DSH run on C13H12N2O2 (space group P-1), pressure: 2 GPa finished: theoretical electronic band gap = 4.95 eV
OFR2 run on Ca3Fe2O5Br2 (space group I4/mmm) finished: DOS near E_F (about ±0.4 eV) = 0.313 states/eV per atom, DOS spin polarization near E_F = -27.11 %, maximum spin magnetic moment on a single atom = 3.333 μ_B
WC run on Rh2GaAs (space group Pmc21) (remark: doubtful: it includes the strain energy of another functional's geometry) finished: heat of formation = -0.48 eV atom⁻¹
GGA-PBEsol run on Sc6AlGaO2 (space group Fmmm), -1.5% strain along [010], no Poisson relaxation finished: DOS near E_F (about ±0.2 eV) = 0.567 states/eV per atom, energy relative to the unstrained structure = 2.742 meV per atom, uniaxial stress (+ tensile, − compressive) = -3.669 GPa
PBEsol+D3(BJ) run on C2H6Zn (space group P21/c), pressure: 1 GPa finished: theoretical electronic band gap = 3.94 eV
WC run on indium trihydride (space group R-3c), pressure: 10 GPa finished: theoretical electronic band gap = 0.00 eV
HSE run on VSn2PtSe8 (space group P3m1) finished: theoretical electronic band gap = 0.00 eV
r²SCAN run on Ti3CoBi (space group P21/m) finished: mean distance between the Ti site and its first-shell neighbors = 2.766 Å